r²SCAN run on a-In–Ga–Zn–O with cation ratio In:Ga:Zn = 3:1:1, In atom (bonded to 5 O; 3.13 Å from the defect) at interstitial H (charge +1; as a hydroxyl; nearest metals Zn at 2.4 Å, In at 2.6 Å, Ga at 2.7 Å, In at 3.1 Å and In at 3.1 Å) (remark: not checked against measurements; a learned potential made the glass; without the cell's charged background, about 0.2 eV higher per unit of positive charge; with the core hole its sign may differ) finished: initial-state In 1s binding-energy shift (relative to its element's mean in the defect-free film) = -0.10 eV, initial-state In 1s binding-energy shift (relative to the same atom without the defect) = -0.01 eV
r²SCAN run on InGaZnO4 (amorphous, quench rate = 270 K/ps), In atom (bonded to 5 O; 3.83 Å from the defect) at interstitial H (charge -1; as a hydroxyl; nearest metals Ga at 2.4 Å, In at 2.5 Å, Zn at 2.5 Å, In at 2.8 Å and In at 2.8 Å) (remark: not checked against measurements; a learned potential made the glass; metals trap two of the electrons, and in HSE06 such forms are almost never as stable as charge +1; includes a lasting rearrangement of the glass; without the cell's charged background, about 0.2 eV higher per unit of positive charge; with the core hole its sign may differ) finished: initial-state In 1s binding-energy shift (relative to its element's mean in the defect-free film) = 0.51 eV, initial-state In 1s binding-energy shift (relative to the same atom without the defect) = 0.01 eV
r²SCAN run on a-In–Ga–Zn–O with cation ratio In:Ga:Zn = 10:1:1, In atom (bonded to 6 O; 3.89 Å from the defect) at an O vacancy holding two H (charge 0; as two H on metals; the missing O was bonded to 3 In; nearest metals In at 1.7 Å, In at 2.3 Å, In at 2.3 Å, In at 3.1 Å and In at 3.6 Å) (remark: not checked against measurements; a learned potential made the glass; with the core hole its sign may differ) finished: initial-state In 1s binding-energy shift (relative to its element's mean in the defect-free film) = -0.04 eV, initial-state In 1s binding-energy shift (relative to the same atom without the defect) = -0.02 eV
r²SCAN run on amorphous In-Ga-Zn oxide (In:Ga:Zn = 4:2:3), In atom (bonded to 4 O; to 5 O without the defect; 2.70 Å from the defect) at an O vacancy (charge 0; the missing O was bonded to 3 In and 1 Zn; nearest metals In at 1.7 Å, In at 2.1 Å, Zn at 2.4 Å, In at 2.7 Å and Zn at 3.1 Å) (remark: not checked against measurements; a learned potential made the glass; it may ionize in a larger cell; with the core hole its sign may differ) finished: initial-state In 1s binding-energy shift (relative to its element's mean in the defect-free film) = 0.36 eV, initial-state In 1s binding-energy shift (relative to the same atom without the defect) = 0.16 eV
r²SCAN run on a-In–Ga–Zn–O with cation ratio In:Ga:Zn = 2:1:2, In atom (bonded to 6 O; 3.86 Å from the defect) at interstitial H (charge -1; as H on metal; nearest metals Zn at 1.8 Å, In at 1.8 Å, Zn at 3.0 Å, Ga at 3.0 Å and In at 3.0 Å) (remark: not checked against measurements; a learned potential made the glass; usually not the lowest form at this charge; includes a lasting rearrangement of the glass; without the cell's charged background, about 0.2 eV higher per unit of positive charge; with the core hole its sign may differ) finished: initial-state In 1s binding-energy shift (relative to its element's mean in the defect-free film) = -0.26 eV, initial-state In 1s binding-energy shift (relative to the same atom without the defect) = 0.02 eV
r²SCAN run on a-In–Ga–Zn–O with cation ratio In:Ga:Zn = 4:1:1, In atom (bonded to 5 O; 3.92 Å from the defect) at an O vacancy holding two H (charge 0; as two H on metals; the missing O was bonded to 3 In and 1 Ga; nearest metals In at 2.2 Å, In at 2.2 Å, In at 2.2 Å, Ga at 2.3 Å and In at 3.1 Å) (remark: not checked against measurements; a learned potential made the glass; with the core hole its sign may differ) finished: initial-state In 1s binding-energy shift (relative to its element's mean in the defect-free film) = 0.05 eV, initial-state In 1s binding-energy shift (relative to the same atom without the defect) = 0.10 eV
r²SCAN run on a-In–Ga–Zn–O with cation ratio In:Ga:Zn = 2:3:1, In atom (with a share of the trapped electrons; neighbours O at 2.08, 2.15 and 2.20 Å; nearest metal Ga at 2.75 Å; 1.77 Å from the defect) at an O vacancy (charge 0; the missing O was bonded to 1 In and 3 Ga; nearest metals In at 1.8 Å, Ga at 2.0 Å, Ga at 2.3 Å, Ga at 2.3 Å and Zn at 3.5 Å) (remark: not checked against measurements; a learned potential made the glass; with the core hole its sign may differ) finished: initial-state In 1s binding-energy shift (relative to its element's mean in the defect-free film) = -0.25 eV, initial-state In 1s binding-energy shift (relative to the same atom without the defect) = 0.07 eV
r²SCAN run on a-In–Ga–Zn–O with cation ratio In:Ga:Zn = 1:3:2, In atom (with a share of the trapped electrons; neighbours O at 2.23, 2.37, 2.50 and 2.50 Å; nearest metal Zn at 2.98 Å; 2.7 Å from the defect) at interstitial H (charge -1; as a hydroxyl; nearest metals Zn at 2.5 Å, In at 2.7 Å, Ga at 2.8 Å, In at 2.8 Å and In at 3.0 Å) (remark: not checked against measurements; a learned potential made the glass; metals trap two of the electrons, and in HSE06 such forms are almost never as stable as charge +1; includes a lasting rearrangement of the glass; without the cell's charged background, about 0.2 eV higher per unit of positive charge; with the core hole its sign may differ) finished: initial-state In 1s binding-energy shift (relative to its element's mean in the defect-free film) = 0.43 eV, initial-state In 1s binding-energy shift (relative to the same atom without the defect) = 0.13 eV
r²SCAN run on amorphous In-Zn oxide (In:Zn = 5:1), In atom (bonded to 6 O; 2.63 Å from the defect) at interstitial H (charge +1; as a hydroxyl; nearest metals In at 2.4 Å, In at 2.5 Å, In at 2.6 Å, In at 2.8 Å and In at 3.3 Å) (remark: not checked against measurements; a learned potential made the glass; without the cell's charged background, about 0.2 eV higher per unit of positive charge; with the core hole its sign may differ) finished: initial-state In 1s binding-energy shift (relative to its element's mean in the defect-free film) = -0.05 eV, initial-state In 1s binding-energy shift (relative to the same atom without the defect) = 0.32 eV
r²SCAN run on amorphous In-Ga-Zn oxide (In:Ga:Zn = 5:1:6), In atom (bonded to 6 O; 3.88 Å from the defect) at an O vacancy holding one H (charge +1; as H on metal; the missing O was bonded to 1 In, 1 Ga and 1 Zn; nearest metals Zn at 1.8 Å, Ga at 2.0 Å, In at 2.7 Å, Zn at 3.3 Å and Zn at 3.4 Å) (remark: not checked against measurements; a learned potential made the glass; without the cell's charged background, about 0.2 eV higher per unit of positive charge; with the core hole its sign may differ) finished: initial-state In 1s binding-energy shift (relative to its element's mean in the defect-free film) = 0.27 eV, initial-state In 1s binding-energy shift (relative to the same atom without the defect) = -0.06 eV
r²SCAN run on amorphous In-Ga-O with In:Ga = 2:1, In atom (bonded to 6 O; 2.71 Å from the defect) at interstitial H (charge +1; as a hydroxyl; nearest metals In at 2.4 Å, In at 2.6 Å, In at 2.7 Å, In at 2.7 Å and Ga at 2.9 Å) (remark: not checked against measurements; a learned potential made the glass; without the cell's charged background, about 0.2 eV higher per unit of positive charge; with the core hole its sign may differ) finished: initial-state In 1s binding-energy shift (relative to its element's mean in the defect-free film) = 0.12 eV, initial-state In 1s binding-energy shift (relative to the same atom without the defect) = 0.35 eV
r²SCAN run on amorphous-phase In2O3, In atom (bonded to 5 O; 2.74 Å from the defect) at an O vacancy holding one H (charge +1; as H on metal; the missing O was bonded to 3 In; nearest metals In at 1.6 Å, In at 2.2 Å, In at 2.4 Å, In at 3.1 Å and In at 3.8 Å) (remark: not checked against measurements; a learned potential made the glass; includes a lasting rearrangement of the glass; without the cell's charged background, about 0.2 eV higher per unit of positive charge; with the core hole its sign may differ) finished: initial-state In 1s binding-energy shift (relative to its element's mean in the defect-free film) = -0.15 eV, initial-state In 1s binding-energy shift (relative to the same atom without the defect) = -0.16 eV
r²SCAN run on amorphous In-Zn-O with In:Zn = 2:1, In atom (bonded to 6 O; 3.41 Å from the defect) at an O vacancy (charge +2; the missing O was bonded to 4 In; nearest metals In at 2.0 Å, In at 2.1 Å, In at 2.3 Å, In at 2.6 Å and In at 3.4 Å) (remark: not checked against measurements; a learned potential made the glass; without the cell's charged background, about 0.2 eV higher per unit of positive charge; with the core hole its sign may differ) finished: initial-state In 1s binding-energy shift (relative to its element's mean in the defect-free film) = 0.05 eV, initial-state In 1s binding-energy shift (relative to the same atom without the defect) = 0.04 eV
r²SCAN run on a-In–Ga–Zn–O with cation ratio In:Ga:Zn = 2:1:1, In atom (bonded to 6 O; 3.65 Å from the defect) at an O vacancy holding one H (charge -1; as H on metal; the missing O was bonded to 3 In and 1 Zn; nearest metals Ga at 1.6 Å, In at 1.7 Å, In at 2.4 Å, Zn at 3.0 Å and In at 3.6 Å) (remark: not checked against measurements; a learned potential made the glass; metals trap two of the electrons, and in HSE06 such forms are almost never as stable as charge +1; without the cell's charged background, about 0.2 eV higher per unit of positive charge; with the core hole its sign may differ) finished: initial-state In 1s binding-energy shift (relative to its element's mean in the defect-free film) = 0.51 eV, initial-state In 1s binding-energy shift (relative to the same atom without the defect) = 0.17 eV
r²SCAN run on amorphous In-Zn-O with In:Zn = 1:3, In atom (bonded to 6 O; 3.64 Å from the defect) at an O vacancy holding one H (charge -1; as H on metal; the missing O was bonded to 3 In and 1 Zn; nearest metals In at 1.7 Å, Zn at 2.0 Å, Zn at 2.2 Å, Zn at 2.7 Å and Zn at 3.0 Å) (remark: not checked against measurements; a learned potential made the glass; it may ionize in a larger cell; metals trap two of the electrons, and in HSE06 such forms are almost never as stable as charge +1; without the cell's charged background, about 0.2 eV higher per unit of positive charge; with the core hole its sign may differ) finished: initial-state In 1s binding-energy shift (relative to its element's mean in the defect-free film) = -0.09 eV, initial-state In 1s binding-energy shift (relative to the same atom without the defect) = 0.06 eV
r²SCAN run on amorphous In-Zn-O with In:Zn = 1:1, In atom (bonded to 6 O; to 5 O without the defect; 3.38 Å from the defect) at interstitial H (charge -1; as H on metal; nearest metals In at 1.7 Å, In at 1.9 Å, In at 2.7 Å, In at 2.8 Å and In at 3.4 Å) (remark: not checked against measurements; a learned potential made the glass; usually not the lowest form at this charge; without the cell's charged background, about 0.2 eV higher per unit of positive charge; with the core hole its sign may differ) finished: initial-state In 1s binding-energy shift (relative to its element's mean in the defect-free film) = 0.15 eV, initial-state In 1s binding-energy shift (relative to the same atom without the defect) = -0.47 eV
r²SCAN run on amorphous In-Ga oxide (In:Ga = 3:1), In atom (neighbours O at 2.17, 2.20, 2.23, 2.27, 2.30 and 2.39 Å; H at 1.97 Å; nearest metal In at 3.28 Å; 1.97 Å from the defect) at an O vacancy holding two H (charge 0; as two H on metals; the missing O was bonded to 3 In; nearest metals In at 1.9 Å, In at 2.1 Å, In at 2.1 Å, In at 3.7 Å and In at 3.7 Å) (remark: not checked against measurements; a learned potential made the glass; with the core hole its sign may differ) finished: initial-state In 1s binding-energy shift (relative to its element's mean in the defect-free film) = 0.36 eV, initial-state In 1s binding-energy shift (relative to the same atom without the defect) = 0.53 eV
r²SCAN run on amorphous In-Ga-Zn oxide (In:Ga:Zn = 3:2:1), In atom (bonded to 6 O; 3.85 Å from the defect) at interstitial H (charge -1; as a hydroxyl; nearest metals Ga at 2.4 Å, In at 2.8 Å, In at 2.9 Å, In at 3.1 Å and Ga at 3.1 Å) (remark: not checked against measurements; a learned potential made the glass; metals trap two of the electrons, and in HSE06 such forms are almost never as stable as charge +1; includes a lasting rearrangement of the glass; without the cell's charged background, about 0.2 eV higher per unit of positive charge; with the core hole its sign may differ) finished: initial-state In 1s binding-energy shift (relative to its element's mean in the defect-free film) = 0.30 eV, initial-state In 1s binding-energy shift (relative to the same atom without the defect) = 0.05 eV
r²SCAN run on amorphous In-Zn-O with In:Zn = 1:2, In atom (bonded to 6 O; 3.70 Å from the defect) at interstitial H (charge -1; as H on metal; nearest metals Zn at 1.6 Å, In at 2.0 Å, Zn at 2.3 Å, Zn at 2.8 Å and In at 3.3 Å) (remark: not checked against measurements; a learned potential made the glass; usually not the lowest form at this charge; without the cell's charged background, about 0.2 eV higher per unit of positive charge; with the core hole its sign may differ) finished: initial-state In 1s binding-energy shift (relative to its element's mean in the defect-free film) = -0.08 eV, initial-state In 1s binding-energy shift (relative to the same atom without the defect) = -0.25 eV